bare Ir(111) slab, Ta atom (in C8H24N4Ta; bonded to 4 N, and to 2 Ir of the surface) of the adsorbed product of the step Ta(NMe2)5 → Ta(NMe2)4* + NMe2*, coverage 0.98 per nm²
functional: r²SCAN ΔSCF on r²SCAN+rVV10 geometries
remark: its lab check passed, but had no case like this; its calibration, in a metal, may not carry over; the product may have lower forms; less sure for a transition metal in a compound
BE(Ta 4f7/2) relative to the Fermi edge with single-line experimental calibration: 24.19 eV

the gas-phase dissociative ionization e⁻ + LaCl2(NHtBu) → LaCl2⁺ + NHtBu + 2 e⁻
functional: ωB97M-V//ωB97X-D3(BJ)
remark: not checked against measurements
reaction threshold energy from thermochemistry at 0 K: 9.95 eV

bare β-Si3N4(0001), C atom (bonded to 3 C and N; C-C 1.53 Å, C-N 1.56 Å) of intact adsorbed SiH2(NHtBu)2, coverage 0.67 per nm²
functional: r²SCAN+rVV10
remark: the surface is metastable, as it has a lower form; partly dissociated, with a bond stretched by over 18%; at best metastable, as a reacted form is lower
height relative to the topmost heavy atom of the surface before adsorption: 2.6 Å

InAlP2 (P-4m2) with S on 3.12% of the P sites (6.8×10²⁰ cm⁻³), ordered alloy, periodic array of neutral dopants, at the undoped r2SCAN lattice, no spin-orbit coupling
functional: HSE06 on r²SCAN geometries
remark: this method missed its lab check
c-axis electron conductivity mass of the pristine host under equivalent rigid-band n-type doping: 0.353 mₑ
optical effective mass normal to c of the undoped host at the same electron density in the rigid-band approximation: 0.482 mₑ

amorphous GeSe2, reaction Ge-Se + H2S → Ge-SH + H-Se of one molecule with one Ge-Se bond, at the bond with the lowest transition state found
functional: r²SCAN on r²SCAN+rVV10 geometries
remark: barely checked against measurements; a learned potential made the glass; probably about 0.2 eV too low, to judge by coupled cluster on molecules; the attacked bond doesn't fully break
activation energy Ea from the lowest-energy pre-reaction state at the bond: 0.50 eV

a free-standing (100) film of 6 cation layers cut from polar orthorhombic (Pca21) HfO2, polar axis c, 1×2 cell, bare, doped with 1 Ba for Hf and 1 O vacancy per 51 Å² cell, dopants in the middle layers
functional: one-shot HSE06 on r²SCAN+rVV10 orbitals and geometries
remark: not checked against measurements
solution energy per Ba from rock-salt (B1) BaO, precipitating monoclinic HfO2: 1.760 eV per Ba

SiH3CH3 adsorbed on Si-terminated IrSi(011) (axes b < a < c) precovered with 8.9 CH3 per nm², 1.57 nm² cell
functional: rev-vdW-DF2
remark: the layer rearranges into a lower form than its reference
total net Bader charge summed over the adsorbate atoms: 0.00 e
change in work function due to adsorption: 0.01 eV
maximum harmonic vibrational wavenumber of the adsorbate: 3026 cm-1

aqueous Si-O scission with the HF/H3O⁺ pair as the etchant (Si(OSiH3)2F-OSiH3 cluster for SiO2), 3 further explicit waters, etchant at 1 mol/L, its parts already together, associative path
functional: DLPNO-CCSD(T)/CBS//B3LYP-D4 plus ωB97M-V/SMD solvation
remark: this method missed its lab check
Gibbs energy of the third reaction intermediate (adduct) minus the summed Gibbs energies of the individual reactants at 25 °C: 53.9 kJ mol⁻¹

3-atom Re nanocluster on the Si(100)-(2×1) surface whose dimer atoms are each terminated by one H, lowest form found, including any reaction with the surface
functional: r²SCAN+rVV10
remark: may include a change of the surface itself; an atom lies within the surface; it reacts with the surface, and a lower structure may well be missing
minimum Re–Re distance within the cluster: 2.91 Å
shortest bond length to surface H: 1.69 Å
net Hirshfeld spin moment of the cluster: 0.6 Bohr magnetons
cluster–substrate binding energy excluding the relaxation of the detached cluster (positive = bound): 14.27 eV

the reaction Cu(hfac)2* → Cu(CF3C(O)CC(CF3)O)(hfac)* + H* on Al-terminated θ-CuAl2(001) precovered with 1.6 CH3CH(CH2)CH3 per nm², 1.83 nm² cell, hfac: hexafluoroacetylacetonate
functional: rev-vdW-DF2
remark: this method missed its lab check on clean surfaces' barriers; the surface itself rearranges; an adsorbed state may be short-lived; it may split as it lands; the layer has a lower arrangement that the search missed; the layer rearranges into a lower form than its reference
ETS − EIS, with the adsorbed reactant as initial state: 2.28 eV

TiSi2 in Fddd, added Cl atom, having taken the site of one Si, which it pushed off, with a the shortest axis and c the longest
functional: RPBE
remark: not checked against measurements; a lower pair with a displaced host atom isn't counted; may not be converged with the cell's size
formation energy above that of the most favorable Cl site, at the Ti-rich extreme where the formation energy of a native defect falls to zero: 3.17 eV
formation energy above that of the most favorable Cl site, at the Si-rich extreme where the formation energy of a native defect falls to zero: 1.78 eV
ΔEf relative to the most stable Cl site (midpoint chemical potentials): 2.33 eV

rock-salt magnesia, Pt_Mg center, charge +1, spin 1/2, about D4h symmetry, nucleus: Mg with 6 O at 2.07 to 2.18 Å, 4.24 Å from the atom with the most spin, mean of 4 alike
functional: HSE06
remark: the isotropic part lacks core polarization
magnesium-25 hyperfine interaction along the principal axis of weakest coupling: -0.41 MHz
magnesium-25 hyperfine interaction along the principal axis of second-strongest coupling: -0.42 MHz
principal value of A(²⁵Mg) with the greatest magnitude: -0.70 MHz

zinc-blende AlAs in F-43m, O on As's site next to a vacancy of Al, charge -2, C3v symmetry, local vibrational mode: the highest of 4, 2-fold degenerate
functional: RPBE at r²SCAN's lattice
harmonic vibrational frequency (64-site supercell, single k-point): 455 cm-1

HfZrO4 (HZO) in Pc, monoclinic, F_O–Ta_Hf complex, an ordered alloy, in its lowest form at each charge
functional: DD-r²SCAN
remark: not checked against measurements
relaxation volume (charge state -2, electron reservoir at the VBM): 3.7 Å3
ΔV_rel (q = -2, EF = EC): -0.6 Å3
change in formation energy per unit tensile biaxial strain in the (001) plane for charge state -2 with the Fermi level at the valence band maximum: 3 meV/%
∂E_form/∂ε for [100] uniaxial loading with free lateral relaxation, tensile strain positive, charge -2, Fermi energy at the VBM: 68 meV/%

bixbyite indium sesquioxide, B_O center, charge +5, B relaxed off the site, like an interstitial beside a vacancy
functional: HSE06
on-site force constant of B along the softest direction: 28.3 eV/Å²
on-site IFC of B (intermediate axis): 31.7 eV/Å²
largest eigenvalue of the on-site force-constant matrix of B: 35.5 eV/Å²

breaking of the Y-O bond in a cluster model of Y2O3, Y(OH)F(H2O)-OY(OH)2(H2O), on reaction with OH⁻ in the aqueous phase, 3 further explicit waters, etchant at 1 mol/L, hydrolysis
functional: r²SCAN-D4/SMD//B3LYP-D4
remark: this method missed its lab check; includes the metal's uptake of water; the metal may hold too few waters; forms with a further bridge, which can be much lower, were left out
free energy change from the separate reactants to the Y-O bond-breaking transition state at 25 °C: -52.4 kJ mol⁻¹
relative free energy of the product complex (PC) at 25 °C, with the sum of the isolated reactants set to zero: -57.9 kJ mol⁻¹

single Co interstitial in silicon-rich amorphous SiN:H with 13% H content, charge +1, Fermi level at mid-gap, mean over cells' lowest sites
functional: r2SCAN
remark: not checked against measurements; the glass is a bond-switching model; the glass settled further in some cells
solution energy referenced to bulk Co: 1.47 eV
solution energy relative to a free cobalt atom: -3.16 eV

sapphire (aluminium oxide), Y_Al–V_Al complex, charge 0, spin 1/2, about C1 symmetry, nucleus: Al with 6 O at 1.86 to 1.94 Å, 1.89 Å from the atom with the most spin
functional: r²SCAN on HSE06 geometries
remark: a lower, rearranged state exists; the isotropic part lacks core polarization
²⁷Al Fermi contact coupling A_iso: -18.6 MHz
axial part b of the aluminum-27 hyperfine interaction (A∥ = A_iso + 2b): 0.88 MHz

3C-silicon carbide in F-43m, cubic, Pt_Si center, 3C polytype, charge -1, spin 3/2, about Td symmetry, nucleus: C with 4 Si at 1.88 to 1.89 Å, 3.62 Å from the atom with the most spin, mean of 12 alike
functional: r²SCAN on HSE06 geometries
spin density integrated over the atom's Voronoi cell: 0.008 electrons

ZrSiO4 in I41/amd, Al on Si's site next to a vacancy of O, in its lowest form at each charge
functional: HSE06
remark: not checked against measurements
relaxation volume ΔV_rel of the 0 charge state: 1.7 Å3

Si/Ta(100) (single adatom)
functional: transition-state theory on RPBE with r²SCAN+rVV10's prefactor
remark: the same calculation in r2SCAN+rVV10 missed its lab check on barriers
surface-diffusion hop rate per path, lowest-barrier direction, 25 °C: 3.7e-25 s⁻¹
surface-diffusion hop rate per path, lowest-barrier direction, 100 °C: 1.2e-17 s⁻¹
surface-diffusion hop rate per path, lowest-barrier direction, 250 °C: 4.3e-09 s⁻¹
surface-diffusion hop rate per path, lowest-barrier direction, 400 °C: 0.00024 s⁻¹

Co (cobalt) in Fm-3m, cubic, interstitial-interstitial C–N complex, 108-site supercell, 2.65 Å apart, sharing 2 host neighbours, C beside 6 Co, N beside 6 Co
functional: PBEsol on rescaled r²SCAN geometries
remark: not checked against measurements
E_bind (> 0 attractive, < 0 repulsive): -0.191 eV

exit-channel complex of the gas-phase ligand exchange Ti(CH3)Cl3 + Al(N(CH3)2)3 → Ti(N(CH3)2)(CH3)Cl2 + Al(N(CH3)2)2Cl, singlet
functional: ωB97X-D3(BJ)
Ti–Cl separation for the bond that undergoes scission in the reaction: 3.89 Å
Mayer bond order of the Ti–Cl bond broken in the reaction: 0.00
Al–N separation for the bond that undergoes scission in the reaction: 1.92 Å
Mayer bond order of the Al–N bond broken in the reaction: 0.62
distance between the Ti and N atoms that become bonded in the reaction: 2.14 Å
Mayer bond index of the Ti-N bond that the reaction creates: 0.61

amorphous In-Zn oxide (In:Zn = 1:1), O atom (bonded to 2 In and 1 Zn at 1.99 to 2.14 Å), defect-free, quenched sample 5
functional: r2SCAN
remark: such values missed their lab check; a learned potential made the glass
electric quadrupole coupling constant C_Q of the O-17 nucleus: 5.04 MHz
asymmetry parameter of the nuclear quadrupole interaction: 0.37